Simulation summary

trigonal Zn₂Cd₂S₃Se (P3m1), uniaxially strained by +1.5% along [0001] / PBEsol / E(ε) − E(0) 1.362 meV/atom / uniaxial stress (+ tensile, − compressive) 1.390 GPa
tetragonal Nb₃Zr₃C₂N₄ (P4mm), +3% (001) biaxial strain, out-of-plane dimension fixed / PET-MAD-S 1.6 (machine-learned potential) / E(ε) − E(0) 35.95 meV/atom / mean biaxial stress (tension positive) 15.85 GPa
monoclinic NbHf₅C₆ (C2/m), -1% biaxial strain parallel to (001) / r²SCAN (remark: doubtful) / E(ε) − E(0) 4.750 meV/atom
tetragonal AgNaSe (P4/nmm), +1.5% (001) biaxial strain, out-of-plane dimension fixed / r²SCAN / E(ε) − E(0) 2.551 meV/atom / mean biaxial stress (tension positive) 1.154 GPa